Simulation summary

[HSE06] MgCd3O4 (P-43m): calculated E_gap = 1.83 eV
[r²SCAN+rVV10] BiScO3 (R3c, #161), (11-20) slab: E_surf = 1.28 J/m^2
[HSE06] ordered MgTe0.75S0.25 (P-43m, #215): calculated E_gap = 2.87 eV
[r2SCAN] AgMg2InS4 (Pmn21, #31): shear modulus = 18 GPa, Young's modulus of elasticity = 48 GPa
[r2SCAN] B2 SmZn: formation energy per atom = -0.36 eV per atom
[r²SCAN+rVV10] ordered NaI0.5Cl0.5 (R-3m, #166): K0 = 23 GPa
[B3LYP] CaZr(AsO4)2 (I-4m2, #119): calculated E_gap = 5.83 eV
[BEEF-vdW, on RPBE's structures] TiPd5 (Cmmm, #65), (131) slab, slab: large: E_ads of CO (BEEF-vdW) = -1.52 eV